Formula  Method  Remark  log10 k∞ (s⁻¹), upper bound, 200 °C  log10 k∞ (s⁻¹), upper bound, 300 °C  log10 k∞ (s⁻¹), upper bound, 400 °C
gas-phase reaction B(NH2)2(NMe2) → B(NH2)(NMe2) + NH2  a collision-limit estimate on ωB97M-V//PBE0-D3(BJ)  not checked against measurements  -38.9  -28.8  -21.8
the gas-phase reaction [V(OMe)4]2 → 2 V(OMe)4  a collision-limit estimate on ωB97M-V//PBE0-D3(BJ)  not checked against measurements; a ground state's spin is unsure  9.4  11.3  12.5
gas-phase reaction Hf(CF3)Cl3 → HfCl3 + CF3  a collision-limit estimate on CCSD(T)//PBE0-D3(BJ)  not checked against measurements  -14.0  -8.3  -4.3
gas-phase reaction GaMe2(NHEt) → GaMe2 + NHEt  a collision-limit estimate on ωB97M(2)//PBE0-D3(BJ)  not checked against measurements  -21.7  -14.5  -9.5
gas-phase reaction W(iPr)F5 → WF5 + iPr  a collision-limit estimate on ωB97M(2)//PBE0-D3(BJ)  not checked against measurements  -0.5  3.1  5.7
the gas-phase reaction GeCl2(NH2)2 → GeCl2(NH2) + NH2  a collision-limit estimate on ωB97M(2)//PBE0-D3(BJ)  not checked against measurements  -21.6  -14.6  -9.7
gas-phase reaction AlMeCl2(NHMe2) → AlMeCl2 + HNMe2  a collision-limit estimate on ωB97M-V//PBE0-D3(BJ)  not checked against measurements  1.5  4.5  6.5
the gas-phase reaction TiCl3(NMe2) → TiCl3 + NMe2  a collision-limit estimate on ωB97M-V//PBE0-D3(BJ)  not checked against measurements; unsure, as CCSD(T) disagrees  -11.8  -6.4  -2.7
gas-phase reaction V(NHMe)4 → V(NHMe)3 + NHMe  a collision-limit estimate on CCSD(T)//PBE0-D3(BJ)  not checked against measurements  -15.8  -9.5  -5.1
the gas-phase reaction Co(MeCp)2 → Co(MeCp) + MeCp  a collision-limit estimate on ωB97M-V//PBE0-D3(BJ)  not checked against measurements; unsure, as CCSD(T) disagrees; a ground state's spin is unsure  -17.7  -11.0  -6.3
gas-phase reaction CrF4 → CrF3 + F  a collision-limit estimate on ωB97M(2)//PBE0-D3(BJ)  not checked against measurements  -24.7  -17.4  -12.2
the gas-phase reaction WO2I2 → WOI2 + O  a collision-limit estimate on PBE0-D3(BJ)  not checked against measurements  -53.9  -41.4  -32.6